Calculated properties

A C atom occupying a Si lattice site complexed with a C atom occupying a Si lattice site (CSi–CSi) in alpha-quartz silica (charge state +1, C1 symmetry) was studied in RPBE at r2SCAN's lattice, where its smallest bond length r(C–O) at the defect centre equals 1.212 Å and its ⟨d(C–O)⟩ (3 neighbors, defect C with the larger minimum C–O distance) equals 1.292 Å. Within r2SCAN+rVV10, a C atom (bonded to O and 2 C) of intact adsorbed acetylacetone (enol) on bare (-111) surface of monoclinic HfO2 (adsorption density 0.76 nm⁻²) (remark: at best metastable, as a reacted form is lower) is found to have a r(C-O) of 1.31 Å, a smallest bonded C–C distance of 1.39 Å, a C-C bond length (max) of 1.50 Å and a vertical position with respect to the top non-H surface atom prior to adsorption of 1.3 Å.